{"compound": "Mn substituting for Ni at the Σ7 (321)[-111] symmetric tilt grain boundary in CsCl-type NiAl", "system": "one solute per 0.92 nm² of boundary area", "method": "DFT-PBEsol", "remark": "not checked against measurements", "ΔE_seg for the lowest-energy segregation site, bulk NiAl substitutional reference (negative = attractive) [eV]": -0.26}
{"compound": "substitutional Ni (for Al) at the NiAl/wurtzite-AlN (110)/(000-1) coincidence interface, AlN N-terminated", "system": "antisite on the most compressed Al site, 1 antisite per 0.93 nm², 8:11 surface-cell match, 12.4° rotation, AlN strained 3.7% and -2.7%", "method": "DFT-r2SCAN", "remark": "not checked against measurements; an idealized interface, with no sites tried inside the AlN", "segregation energy relative to a substitutional site in bulk NiAl (negative = favorable segregation) [eV]": 0.25}